Q: What does RPBE on r²SCAN geometries give for interstitial hydrogen at a coherent (10$\bar{1}$2) twin boundary in ruthenium (space group #194) (remark: not checked against measurements)?
A: The segregation energy (on the lowest site in the fault, negative if bound) is -0.099 eV.

Q: What does rev-vdW-DF2 give for Co/Si-terminated CoSi(100) with one Co atom 0.1 Å below the surface replaced by O (off-site relaxation of O) (remark: this method missed its lab check on pure metals)?
A: The segregation energy (from the like site 4.3 Å deep, negative if this site is favored) is -3.12 eV.

Q: What does PBEsol on r²SCAN geometries give for Pd on Cu's site at the top of the slip by 1/6[11-2] on (111) in Cu (space group Fm-3m) (remark: not checked against measurements)?
A: The segregation energy (on the site nearest the fault plane, negative if bound) is -0.030 eV.

Q: What does HSE06 on r²SCAN geometries give for N on Si's site at the coherent twin boundary on (111) in SiC (space group F-43m) (a rotation twin, charge +1) (remark: not checked against measurements)?
A: The segregation energy (on the site nearest the fault plane, negative if bound, from the side of the polar fault on which the guest's energy is lower) is 0.143 eV and the segregation energy (on the lowest site near the fault, negative if bound, from the side of the polar fault on which the guest's energy is lower) is -0.003 eV.

Task: estimate the PBEsol on r²SCAN geometries result for Si_N at the ISF on the (111) plane in gallium nitride (space group #216) (q = -1) (remark: not checked against measurements).
Answer: segregation energy (on the site nearest the fault plane, negative if bound, from the side of the polar fault on which the guest's energy is lower) 0.188 eV and segregation energy (on the lowest site near the fault, negative if bound, from the side of the polar fault on which the guest's energy is lower) 0.054 eV

Q: What does PBEsol on rescaled r²SCAN geometries (VASP) give for Si_Ge at the (111) extrinsic stacking fault in germanium (space group #227) (q = 0) (remark: not checked against measurements)?
A: The segregation energy (on the site nearest the fault plane, negative if bound) is -0.011 eV.

Q: What does r2SCAN give for La substituting for Au at the unstable stacking fault for 1/6[11$\bar{2}$] slip on (111) in gold (space group #225) (remark: not checked against measurements)?
A: The segregation energy (on the site nearest the fault plane, negative if bound) is -0.256 eV and the change in the fault energy per 1% of sites (estimated for a dilute random solution) is -7.0 mJ/m².

Q: What does PBEsol on r²SCAN geometries give for Nb on Al's site at the antiphase boundary on (110) in RhAl (space group Pm-3m) (with a shift of 1/2[1-11], after sliding sideways from the ideal structure) (remark: not checked against measurements)?
A: The segregation energy (on the site nearest the fault plane, negative if bound) is -0.924 eV.

Q: What does RPBE on rescaled rev-vdW-DF2 geometries give for the Al-terminated NiAl(100) surface with one Al atom at 2.9 Å depth replaced by P (remark: the same calculation in rev-vdW-DF2 missed its lab check on pure metals; reference state: run without spin, though it may be magnetic)?
A: The segregation energy (from the like site 5.7 Å deep, negative if this site is favored) is 0.10 eV.

Q: What does r²SCAN (VASP) give for As_Al at the ISF on the (111) plane in aluminum antimonide (space group #216) (q = 0) (remark: not checked against measurements)?
A: The segregation energy (on the site nearest the fault plane, negative if bound) is -0.127 eV and the change in the fault energy per 1% of sites (of the Al sites, estimated for a dilute random solution) is -1.9 mJ/m².

Task: estimate the r²SCAN+rVV10 on rescaled rev-vdW-DF2 geometries result for Ag in place of one Ni atom 0.7 Å below the Ni-terminated δ-Ni2Si(100) surface (axes b < a < c, Ag relaxes off the site) (remark: the same calculation in rev-vdW-DF2 missed its lab check on pure metals).
Answer: segregation energy (from the like site 3.8 Å deep, negative if this site is favored) -1.34 eV

Task: estimate the RPBE on r²SCAN geometries result for Ag substituting for Al at the unstable stacking fault for 1/6[11$\bar{2}$] slip on (111) in aluminum (space group #225) (remark: not checked against measurements).
Answer: segregation energy (on the site nearest the fault plane, negative if bound) -0.009 eV

Q: What does r²SCAN+rVV10 on rescaled rev-vdW-DF2 geometries give for O_Ta defect at a depth of 0.9 Å in N-terminated ε-TaN(10$\bar{1}$1) (off-site relaxation of O) (remark: the same calculation in rev-vdW-DF2 missed its lab check on pure metals; a host atom moved far off its site; metastable, as the impurity lies over 1 eV lower away from the site; reference state: metastable, as the impurity lies over 1 eV lower away from the site)?
A: The segregation energy (from the like site 3.3 Å deep, negative if this site is favored) is -1.76 eV.

Q: What does RPBE on r²SCAN geometries give for Mn substituting for Ta at the unstable stacking fault for 1/2[1$\bar{1}$1] slip on (110) in tantalum (space group #229) (remark: not checked against measurements; this method finds another magnetic state)?
A: The segregation energy (on the site nearest the fault plane, negative if bound) is -0.024 eV.

Q: What does RPBE on r²SCAN geometries give for S substituting for Mo at the unstable stacking fault for 1/2[11$\bar{1}$] slip on (112) in molybdenum (space group #229) (remark: not checked against measurements)?
A: The segregation energy (on the site nearest the fault plane, negative if bound) is -1.471 eV.

Q: What does HSE06 on r²SCAN geometries give for In replacing Cd at the coherent twin interface with (111) twin plane in cadmium telluride (space group #216) (twinned by rotation, not reflection, net charge +1) (remark: not checked against measurements)?
A: The segregation energy (on the site nearest the fault plane, negative if bound, from the side of the polar fault on which the guest's energy is lower) is 0.007 eV and the segregation energy (on the lowest site near the fault, negative if bound, from the side of the polar fault on which the guest's energy is lower) is 0.000 eV.

Task: estimate the PBEsol on r²SCAN geometries result for arsenic on the silicon sublattice at the (0001) stacking fault in tantalum disilicide (space group #180) (displacement vector 1/6[2$\bar{1}$$\bar{1}$0]) (remark: not checked against measurements).
Answer: segregation energy (on the site nearest the fault plane, negative if bound) -0.139 eV and segregation energy (on the lowest site near the fault, negative if bound) -0.271 eV

Task: estimate the PBEsol on r²SCAN geometries result for He interstitial at the (0001) I2 stacking fault in zirconium (space group #194) (remark: not checked against measurements).
Answer: segregation energy (on the lowest site in the fault, negative if bound) -0.200 eV

Task: estimate the RPBE on r²SCAN geometries result for Si on W's site at the coherent twin boundary on (112) in W (space group Im-3m) (remark: not checked against measurements).
Answer: segregation energy (on the site nearest the fault plane, negative if bound) 0.016 eV and segregation energy (on the lowest site near the fault, negative if bound) -0.331 eV

Q: What does RPBE on rescaled rev-vdW-DF2 geometries give for the Si-terminated IrSi(011) surface with one Si atom at 1.5 Å depth replaced by I (axis convention b < a < c) (remark: the same calculation in rev-vdW-DF2 missed its lab check on pure metals; a whole plane shifted sideways, so it may depend on the slab's size; metastable, as the impurity lies over 1 eV lower away from the site; reference state: a whole plane shifted sideways, so it may depend on the slab's size)?
A: The segregation energy (from the like site 4.5 Å deep, negative if this site is favored) is 0.14 eV.

Task: estimate the BEEF-vdW on rescaled rev-vdW-DF2 geometries result for a single P-for-Ti substitution 4.2 Å deep in the Si-terminated C49-TiSi$_2$(021) slab (axes a < c < b, P relaxes off the site) (remark: the same calculation in rev-vdW-DF2 missed its lab check on pure metals; the real surface would probably be partly covered by its own adatoms; reference state: metastable, as a structure with a displaced host atom lies over 1 eV lower).
Answer: segregation energy (from the like site 4.5 Å deep, negative if this site is favored) -0.37 eV

Task: estimate the r²SCAN (VASP) result for Zn replacing Ga at the coherent twin interface with (111) twin plane in gallium arsenide (space group #216) (twinned by rotation, not reflection, net charge -1) (remark: not checked against measurements; uncertain by about 0.005 eV from the potential step across the fault).
Answer: segregation energy (on the site nearest the fault plane, negative if bound, from the side of the polar fault on which the guest's energy is lower) 0.004 eV and segregation energy (on the lowest site near the fault, negative if bound, from the side of the polar fault on which the guest's energy is lower) -0.001 eV

Task: estimate the PBEsol on r²SCAN geometries result for oxygen on the nitrogen site at the (10$\bar{1}$0) inversion domain boundary (IDB*) in indium nitride (space group #186) (q = +1) (remark: not checked against measurements).
Answer: segregation energy (on the site nearest the fault plane, negative if bound) -0.156 eV

Task: estimate the HSE06 on r²SCAN geometries result for Zr_In at the (110) APB in indium phosphide (space group #216) (with an in-plane translation away from the ideal structure, q = +1) (remark: not checked against measurements; the reference site may not be converged).
Answer: segregation energy (on the site nearest the fault plane, negative if bound) 0.849 eV and segregation energy (on the lowest site near the fault, negative if bound) -0.015 eV

Task: estimate the r2SCAN result for Pd on Ti's site at the top of the slip by 1/3[-12-10] on (10-10) in Ti (space group P63/mmc) (remark: not checked against measurements; this method probably overstates the magnetism).
Answer: segregation energy (on the site nearest the fault plane, negative if bound) -0.153 eV and segregation energy (on the lowest site near the fault, negative if bound) -0.344 eV

Q: What does HSE06 on r²SCAN geometries give for Al-site Be at the (11$\bar{2}$0) prism-plane stacking fault in aluminum nitride (space group #186) (shift vector 1/2[1$\bar{1}$01], supercell charge -1) (remark: not checked against measurements)?
A: The segregation energy (on the site nearest the fault plane, negative if bound) is -0.151 eV.

Task: estimate the PBEsol on rescaled r²SCAN geometries (VASP) result for an Al vacancy at the coherent (111) twin boundary in scandium trialuminide (space group #221) (mirror twin) (remark: not checked against measurements).
Answer: segregation energy (on the site nearest the fault plane, negative if bound) -0.137 eV

Task: estimate the r2SCAN result for Mg_Ir at the (110) APB in IrAl (space group #221) (displacement vector 1/2[1$\bar{1}$1], after lateral displacement from the ideal structure) (remark: not checked against measurements).
Answer: segregation energy (on the site nearest the fault plane, negative if bound) -0.798 eV

Q: What does PBEsol on rescaled r²SCAN geometries (VASP) give for Li_i at the (111) ESF in silicon (space group #227) (q = +1) (remark: not checked against measurements)?
A: The segregation energy (on the lowest site in or beside the fault, negative if bound) is -0.143 eV.

Task: estimate the PBEsol on rescaled r²SCAN geometries (VASP) result for B_C at the ISF on the (111) plane in carbon (space group #227) (q = -1) (remark: not checked against measurements).
Answer: segregation energy (on the site nearest the fault plane, negative if bound) -0.104 eV

Task: estimate the RPBE on r²SCAN geometries result for Ni replacing Rh at the coherent twin interface with (111) twin plane in rhodium (space group #225) (remark: not checked against measurements; this method finds another magnetic state).
Answer: segregation energy (on the site nearest the fault plane, negative if bound) -0.041 eV and segregation energy (on the lowest site near the fault, negative if bound) -0.017 eV

Q: What does PBEsol on r²SCAN geometries give for In_Ir at the ISF on the (111) plane in iridium (space group #225) (remark: not checked against measurements)?
A: The segregation energy (on the site nearest the fault plane, negative if bound) is -0.295 eV.